Calculated properties

Within r2SCAN+rVV10, the reaction [C4H9O3P]H* + RuCp2 → [C4H9O3P]Ru(C5H5)* + CpH (RuCp2 = bis(cyclopentadienyl)ruthenium) at a full inhibitor layer of butylphosphonic acid (bound by BuPO3H2 + OH* → PC4H10O3* + H2O; 3.4 per nm²) on a-SiO2 with an OH site density of 4.1 sites/nm² (1.45 nm² periodic slab model) (remark: one patch of a glass that a learned potential made; the slab has a lower form) is found to have a transition-state Bader charge of the reacting H atom of 0.54 e, a transition-state Bader charge of the reacting O atom of -1.45 e, a transition-state Bader charge of the reacting Ru atom of 0.85 e and a transition-state Bader charge of the reacting C atom of -0.22 e.